Computed values

The reaction [C7H7N]H* + Hf(NMe2)4 → [C7H7N]Hf(NMe2)3* + HNMe2 (Hf(NMe2)4 = tetrakis(dimethylamido)hafnium) at a full inhibitor layer of p-toluidine (bound by toluidine + OH* → C7H8N* + H2O; 4.2 per nm²), less one molecule per cell, on amorphous HfO2 with 6.7 OH per nm² (1.19 nm² cell) was studied in HSE06-D3(BJ)//r²SCAN+rVV10 (remark: not checked against measurements; one patch of a glass that a learned potential made; other bonds change too), where its reaction energy from the separated reactants to the adsorbed products equals 0.91 eV and its reaction energy from the separated reactants to the separated products equals -0.02 eV. Within r²SCAN+rVV10, the reaction Cu(dmap)2 → C10H23CuN2O2* + H* (by C-H scission, with the H going to the surface's N; Cu(dmap)2 = bis(1-dimethylamino-2-propoxo)copper) on clean TiN(100) (surface cell area 1.78 nm²) (remark: not checked against measurements) is found to have a reaction energy from the separated reactants to the adsorbed products of -3.10 eV.